First-principles data

Calculations on an F atom (bonded to 2 Hf of the surface) of reacted MoF6 (split into F5Mo (on O) and F (on Hf)) on aminated m-HfO2(001) with 3.8 bridging NH2/nm² and 3.8 bridging OH/nm² (coverage 0.95 per nm²) with r2SCAN on r2SCAN+rVV10 geometries (remark: the surface is metastable, as it has a lower form; other products may be lower) yield a Bader charge of F (ground state) of -0.78 e, a Bader charge of F (with the core hole, counting its charge) of -0.02 e and an adsorbate's gain of Bader electrons with the core hole (which overstates the charge transfer) of 0.10.